Ca-Ga-Al compound CaGaAl (No. 62); r2SCAN meta-GGA; stiffness coefficient c$_{11}$ 108 GPa; stiffness coefficient c$_{12}$ 18.5 GPa; stiffness coefficient c$_{13}$ 34.2 GPa; stiffness coefficient c$_{22}$ 105 GPa; stiffness coefficient c$_{23}$ 52.0 GPa; stiffness coefficient c$_{33}$ 88.8 GPa